DFT results

[r²SCAN shifted to the HSE06 gap] HgRh2Se4 [Fd-3m]: zero-frequency electronic refractive index = 3.77, high-frequency relative permittivity = 14.2, n(589 nm) = 4.55, direct absorption edge (α = 1 μm⁻¹) = 1.20 eV, computed excess of the optical onset over the energy gap = 0.25 eV, direct absorption edge (α = 10 μm⁻¹) = 1.62 eV
[r²SCAN shifted to the HSE06 gap] Pb(PF6)Br [P1]: zero-frequency electronic refractive index = 1.73, high-frequency relative permittivity = 3.00, n(589 nm) = 1.78, long-wavelength birefringence = 0.243, optical birefringence at 589 nm = 0.290, Abbe number = 22
[r²SCAN shifted to the HSE06 gap] ZrNiPb [F-43m]: zero-frequency electronic refractive index = 4.56, high-frequency relative permittivity = 20.8, n(589 nm) = 4.59, direct absorption edge (α = 1 μm⁻¹) = 1.24 eV, computed excess of the optical onset over the energy gap = 0.83 eV, direct absorption edge (α = 10 μm⁻¹) = 1.46 eV
[r²SCAN shifted to the HSE06 gap + SOC] Cs5AuBi2 [R-3m]: zero-frequency electronic refractive index = 2.82, high-frequency relative permittivity = 7.94, n(589 nm) = 3.40, long-wavelength birefringence = 0.532, optical birefringence at 589 nm = 0.926, direct absorption edge (α = 1 μm⁻¹) = 1.28 eV
[r²SCAN+U shifted to the HSE06 gap] NiB4O7 [Cmcm]: zero-frequency electronic refractive index = 1.74, high-frequency relative permittivity = 3.04, n(589 nm) = 1.76, long-wavelength birefringence = 0.024, optical birefringence at 589 nm = 0.025, Abbe number = 85
[r²SCAN+rVV10 shifted to the HSE06 gap] Sn3WO6 [C2/c]: zero-frequency electronic refractive index = 2.37, high-frequency relative permittivity = 5.64, n(589 nm) = 2.55, long-wavelength birefringence = 0.097, optical birefringence at 589 nm = 0.156, direct absorption edge (α = 1 μm⁻¹) = 2.73 eV
[r²SCAN+rVV10 shifted to the HSE06 gap] CsBaMnS4 [P21/m]: zero-frequency electronic refractive index = 2.52, high-frequency relative permittivity = 6.36, n(589 nm) = 2.36, long-wavelength birefringence = 0.260, optical birefringence at 589 nm = 0.117, direct absorption edge (α = 1 μm⁻¹) = 1.38 eV
[r²SCAN+rVV10 shifted to the HSE06 gap] MnSbS2Br [C2/m]: zero-frequency electronic refractive index = 2.81, high-frequency relative permittivity = 7.91, n(589 nm) = 3.11, long-wavelength birefringence = 0.323, optical birefringence at 589 nm = 0.458, direct absorption edge (α = 1 μm⁻¹) = 2.70 eV
[r²SCAN+rVV10 shifted to the HSE06 gap] K2HoBiS4 [P2/m]: zero-frequency electronic refractive index = 2.44, high-frequency relative permittivity = 5.95, n(589 nm) = 2.61, long-wavelength birefringence = 0.196, optical birefringence at 589 nm = 0.258, Abbe number = 11
[r²SCAN+U shifted to the HSE06 gap] TlFeMo2O8 [P-3m1]: zero-frequency electronic refractive index = 2.02, high-frequency relative permittivity = 4.08, n(589 nm) = 2.09, long-wavelength birefringence = 0.018, optical birefringence at 589 nm = 0.014, Abbe number = 18
[r²SCAN shifted to the HSE06 gap] KNaPrTaO5 [P4/nmm]: zero-frequency electronic refractive index = 1.83, high-frequency relative permittivity = 3.35, n(589 nm) = 1.86, long-wavelength birefringence = 0.005, optical birefringence at 589 nm = 0.007, Abbe number = 43
[r²SCAN+U shifted to the HSE06 gap] Sr2ZrWO6 [P-1]: zero-frequency electronic refractive index = 2.25, high-frequency relative permittivity = 5.07, n(589 nm) = 2.44, long-wavelength birefringence = 0.045, optical birefringence at 589 nm = 0.136, direct absorption edge (α = 1 μm⁻¹) = 2.60 eV
[r²SCAN+U shifted to the HSE06 gap] RbFeP2O7 [P21/c]: zero-frequency electronic refractive index = 1.68, high-frequency relative permittivity = 2.81, n(589 nm) = 1.71, long-wavelength birefringence = 0.029, optical birefringence at 589 nm = 0.035, Abbe number = 28
[r²SCAN shifted to the HSE06 gap] PbNb2O6 [R3]: zero-frequency electronic refractive index = 2.28, high-frequency relative permittivity = 5.18, n(589 nm) = 2.35, long-wavelength birefringence = 0.062, optical birefringence at 589 nm = 0.067, Abbe number = 22 [experiment: PbNb2O6 (phase not stated): refractive index 2.4 (at 671 nm, least principal value)]
[r²SCAN shifted to the HSE06 gap] LiTaTeO6 [R3]: zero-frequency electronic refractive index = 2.01, high-frequency relative permittivity = 4.05, n(589 nm) = 2.06, long-wavelength birefringence = 0.013, optical birefringence at 589 nm = 0.017, Abbe number = 31
[r²SCAN+rVV10 shifted to the HSE06 gap] C10H10ClFN2OS [P-1]: zero-frequency electronic refractive index = 1.82, high-frequency relative permittivity = 3.29, n(589 nm) = 1.88, long-wavelength birefringence = 0.394, optical birefringence at 589 nm = 0.471, Abbe number = 16